Simulation summary

r²SCAN+rVV10 with HSE06 band edges run on CsF(110) on top of CuInSe2(110) finished: valence offset (film less substrate) = -3.40 eV, conduction offset (film less substrate) = 3.20 eV
r2SCAN run on Hf3Ni on amorphous HfSiO4 (remark: a learned potential made the glass) finished: work function of the parted electrode = 3.46 eV, unrelaxed work of separation = 3.19 J/m²
r²SCAN+rVV10 run on CeO2(111) covered by rhombohedral MoS2(0001) finished: work of separation = 0.358 J/m², shortest distance across = 3.01 Å, interface dipole = 0.0434 eV
r²SCAN+rVV10 run on cubic C(100) covered by MoO3(100), lattice match 2 finished: shortest distance across = 1.22 Å